Calculated properties

Q: What does GGA-PBEsol give for randomly placed Cu atoms on Si sites in NiSi2 (Fm-3m) (2.9 per 100 lattice sites, or 4% of the Si sites)?
A: The d_min(Cu–Cu) is 2.66 Å, the shortest Cu–Ni distance is 2.44 Å, the shortest Cu–Si distance is 2.51 Å, the d_min(Ni–Ni) is 3.59 Å, the shortest Ni–Si distance is 2.23 Å and the d_min(Si–Si) is 2.61 Å.